First-principles data

Ge–Ge oxidation in Ge(GeH$_3$)$_3$–GeH$_3$ (Ge cluster model) by HO$_2$⁻(aq), with 3 extra water molecules treated explicitly, 1 mol L⁻¹ etchant, oxidation via a multistep mechanism / LC-ωPBE-D3(BJ)/SMD//B3LYP-D4 (remark: this method missed its lab check; the change with temperature is unreliable; ωB97M-V's barriers for Ge and SiGe are far above those from measured etch rates) / log10 of the Eyring rate per bond in s⁻¹ (80 °C, 1 mol/L of etchant): -10.4
adsorbed Cl on the F-saturated Si(111) surface, one F per surface Si atom, coverage of 0.87 nm⁻² / ωB97M-V//r2SCAN+rVV10 (remark: not checked against measurements; an idealized termination; a bond of the surface opens) / adsorption energy (negative if bound): -1.48 eV / adsorption energy (against half a free Cl2 molecule): -0.23 eV